First-principles data

When CaRhZn (Pnma, no. 62) is calculated with SevenNet-0 (machine-learned potential), the G_H is 19.88 GPa, the aggregate Young's modulus Y (VRH) is 54.69 GPa, the Poisson's ratio from the Hill-averaged bulk and shear moduli is 0.376, the isotropic aggregate V_P is 4.130 km s⁻¹, the transverse elastic wave velocity in the polycrystal is 1.842 km s⁻¹ and the θ_D^el is 229.2 K. We ran PET-MAD-S 1.6 (machine-learned potential) on In6GaN7 (R-3, no. 148) and found that its G_H is 106.7 GPa, its aggregate Young's modulus Y (VRH) is 269.8 GPa, its c11 is 354.5 GPa, its c12 is 119.4 GPa, its c13 is 96.86 GPa and its c33 is 378.5 GPa.